DFT results

[PBEsol] HfN₂Zr (P6̄m2): density of states within about 0.4 eV of the Fermi level = 0.247 states/eV per atom, shear modulus (Hill average) = 166.3 GPa, Young's modulus (Hill average) = 415.2 GPa, elastic constant C11 = 529.5 GPa, elastic constant C12 = 152.8 GPa, elastic constant C13 = 136.8 GPa